DFT (r2SCAN) predicts that CuAg3Cd2Si2S4Te4 (C2, no. 5) has a hole eff. mass (directional harmonic avg.) of 0.517 m₀ and a ΔE_mix vs. Fmm2 Cu2CdSiS2Te2 and Fmm2 Ag2CdSiS2Te2 of 3.767 meV atom⁻¹. vdW-DF-cx gives WMo2Se3Te3 (Cm) a hole eff. mass (directional harmonic avg.) of 1.198 m₀. MS-B86bl predicts that CaPS3 (C2/m, no. 12) (remark: doubtful) has a hole eff. mass (directional harmonic avg.) of 1.378 m₀. DFT (r2SCAN) predicts that the magnesium zinc tungsten nitride MgZnW2N4 (Imm2, no. 44) has a hole eff. mass (directional harmonic avg.) of 0.505 m₀ and a ΔE_mix vs. P63/mmc MgWN2 and P63/mmc ZnWN2 of -2.796 meV atom⁻¹. DFT (r2SCAN) predicts that K2NaLiTe2 (P-4m2) (remark: doubtful) has a hole eff. mass (directional harmonic avg.) of 0.773 m₀. DFT (LDA) gives ordered Hg0.4Zn0.6S (Imm2, no. 44) a hole eff. mass (directional harmonic avg.) of 0.638 m₀. DFT-PBEsol gives B5N4P (I-4, no. 82) a hole eff. mass (directional harmonic avg.) of 0.574 m₀, a Voigt–Reuss–Hill shear modulus of 292.1 GPa, a Hill-averaged Young's modulus of 666.0 GPa, a second-order elastic constant C11 of 660.5 GPa and a second-order elastic constant C12 of 109.9 GPa. rev-vdW-DF2 gives Hf2PtS6 (C2/m) a hole eff. mass (directional harmonic avg.) of 0.573 m₀. DFT (r2SCAN) gives Cd4MnS4Se (I-4) a hole eff. mass (directional harmonic avg.) of 0.339 m₀ and a largest local magnetic moment (spin contribution) of 4.369 μB. r²SCAN+D3(BJ) predicts that a two-dimensional (2D) nanosheet of hafnium titanium tin sulfide HfTiSnS6 (Cm, no. 8) (2-layer stack) has a hole eff. mass (directional harmonic avg.) of 0.437 m₀. r²SCAN+D3(BJ) predicts that the calcium hafnium bromide CaHfBr6 (Pmma, no. 51) (remark: doubtful) has a hole eff. mass (directional harmonic avg.) of 1.207 m₀. TASK predicts that Sc3Cu2AgSe6 (P-31m) has a hole eff. mass (directional harmonic avg.) of 0.359 m₀. DFT-PBEsol gives SrYCuS3 (P21/m) (remark: doubtful) a hole eff. mass (directional harmonic avg.) of 0.996 m₀. DFT-PBEsol predicts that Mg2SiGeO6 (Cm, no. 8) (remark: doubtful) has a hole eff. mass (directional harmonic avg.) of 1.456 m₀. mBEEF gives the francium sodium phosphide FrNa2P (Pmmn, no. 59) a hole eff. mass (directional harmonic avg.) of 1.271 m₀. DFT-PBEsol predicts that CaBiO2I (Cmcm, no. 63) (remark: doubtful) has a hole eff. mass (directional harmonic avg.) of 1.569 m₀. DFT (r2SCAN) gives Au3TaSe3S (R3m, no. 160) a hole eff. mass (directional harmonic avg.) of 0.490 m₀, a Voigt–Reuss–Hill shear modulus of 17.07 GPa, a Hill-averaged Young's modulus of 43.89 GPa, a ΔE_mix vs. P-43m Au3TaSe4 and P-43m Au3TaS4 of -3.716 meV atom⁻¹, a νH of 0.285 and an isotropic aggregate VP of 2.690 km/s. DFT-PBEsol predicts that the yttrium gallium scandium nitride YGa4ScN6 (C2/m, no. 12) has a hole eff. mass (directional harmonic avg.) of 0.410 m₀. DFT (LDA) gives AgAlSeSO8 (Cm, no. 8) (remark: doubtful) a hole eff. mass (directional harmonic avg.) of 3.738 m₀. vdW-DF3-opt1 predicts that Cs2Rb2OBr2 (I4/mmm) (remark: doubtful) has a hole eff. mass (directional harmonic avg.) of 1.319 m₀. DFT-PBEsol gives the rubidium calcium zinc selenide Rb2CaZn2Se4 (C2/m, no. 12) (remark: doubtful) a hole eff. mass (directional harmonic avg.) of 0.755 m₀. DFT (r2SCAN) gives Mg4Te3SO16 (P-43m, no. 215) (remark: doubtful) a hole eff. mass (directional harmonic avg.) of 4.445 m₀. mTASK gives zinc indium selenide (ZnIn2Se4) (P3m1, no. 156) a hole eff. mass (directional harmonic avg.) of 0.337 m₀. DFT-PBEsol predicts that palmierite-type strontium orthovanadate (remark: doubtful) has a hole eff. mass (directional harmonic avg.) of 2.030 m₀.